[r²SCAN ΔSCF on r²SCAN+rVV10 geometries] amorphous SiO₂ surface at a coverage of 4.1 OH per nm², C atom (in a molecule with no bond to the surface; bonded to H, O and C) of intact adsorbed MeCHO, areal coverage of 0.69 per square nanometer (remark: its lab check passed, but had no case like this; one small patch, and a learned potential made the glass; the surface is metastable, as it has a lower form; at best metastable, as a reacted form is lower; less sure, as electrons probably drifted into a level that the hole pulls down): C 1s XPS peak position on a binding-energy scale zeroed at the adsorbate-free surface's vacuum level and calibrated with one measured line = 294.47 eV
[r²SCAN ΔSCF on r²SCAN+rVV10 geometries] hydroxyl-covered monoclinic HfO₂(1̄11) with OH densities of 2.3 nm⁻² (terminal) and 2.3 nm⁻² (bridging), C atom (in C3H9Si; bonded to 3 H and Si; one of 3 alike) of reacted SiMe3(OMe) (split into C3H9Si (on O) and CH3O (on Hf)), areal coverage of 0.76 per square nanometer (remark: its lab check passed, but had no case like this; other products may be lower): C 1s XPS peak position on a binding-energy scale zeroed at the adsorbate-free surface's vacuum level and calibrated with one measured line = 289.31 eV